DFT results

With HSE06, we obtain for rhombohedral Cu4CaP2 [R-3m, #166] (with the lattice vectors of CaCu4As2) a computed energy band gap of 0.00 eV.

With HSE06, we obtain for PtS [R3m] a computed energy band gap of 0.00 eV. Measurements on PtS (tetragonal, B17, P42/mmc) find a band gap of 0.64 eV (polycrystal, thermal gap, p-type).